Calculations on trigonal RbLiCrO4 (P31c) with r²SCAN yield a Rb phonon band center of 76 1/cm, a Li phonon band center of 414 1/cm, a Cr phonon band center of 447 1/cm and an O phonon band center of 424 1/cm.
Calculations on tetragonal Sr3Fe2O7 (I4/mmm) with r²SCAN+U yield a Sr phonon band center of 142 1/cm, a Fe phonon band center of 290 1/cm and an O phonon band center of 343 1/cm.
With r²SCAN, we obtain for 2H-CuScO2 (P63/mmc) a Cu phonon band center of 155 1/cm, a Sc phonon band center of 271 1/cm and an O phonon band center of 457 1/cm.
With r²SCAN+rVV10, we obtain for PtH2Cl6 (C2/c) a Pt phonon band center of 151 1/cm, a H phonon band center of 1106 1/cm and a Cl phonon band center of 177 1/cm.
With r²SCAN+U, we obtain for MgFeSiO4 (Pnma) a Mg phonon band center of 309 1/cm, a Fe phonon band center of 204 1/cm, a Si phonon band center of 584 1/cm and an O phonon band center of 489 1/cm.
Calculations on monoclinic BiI2Br (C2/m) with r²SCAN+rVV10 yield a Bi phonon band center of 76 1/cm, an I phonon band center of 73 1/cm and a Br phonon band center of 89 1/cm.
Calculations on orthorhombic CdP2 with r²SCAN yield a Cd phonon band center of 100 1/cm and a P phonon band center of 302 1/cm.
With r²SCAN+rVV10, we obtain for trigonal Ca2GeBr6 (P-31m) a Ca phonon band center of 179 1/cm, a Ge phonon band center of 110 1/cm and a Br phonon band center of 96 1/cm.
With r²SCAN+rVV10, we obtain for orthorhombic Rb2PtSe2 (Immm) a Rb phonon band center of 78 1/cm, a Pt phonon band center of 113 1/cm and a Se phonon band center of 150 1/cm.
Calculations on rhombohedral AgTaWO6 (R3) with r²SCAN yield an Ag phonon band center of 90 1/cm, a Ta phonon band center of 175 1/cm, a W phonon band center of 193 1/cm and an O phonon band center of 432 1/cm.
Calculations on CaAlSiN3 (P21) with r²SCAN yield a Ca phonon band center of 216 1/cm, an Al phonon band center of 445 1/cm, a Si phonon band center of 527 1/cm and a N phonon band center of 593 1/cm.
With r²SCAN, we obtain for triclinic CuZn2(AsO4)2 (P-1) a Cu phonon band center of 208 1/cm, a Zn phonon band center of 174 1/cm, an As phonon band center of 328 1/cm and an O phonon band center of 473 1/cm.